First-principles data

compound, symmetry, case, functional, remark, shortest La–N distance around La (×2) [Å], harmonic lanthanum–nitrogen stretch constant for the 2 closest nitrogen atoms [eV/Å²], La–N distance (3rd nearest N atom) [Å], k_stretch(La–N) for the 3rd nearest N [eV/Å²], La–N distance (4th nearest N atom) [Å], La–N stretching force constant for the 4th nearest N atom [eV/Å²]
wurtzite GaN, P63mc, "La on Ga's site, charge +1, 1 unpaired electron", HSE06, "rough, as its electronic state depends on the k-points", 2.25, 9.0, 2.28, 8.0, 2.30, 5.8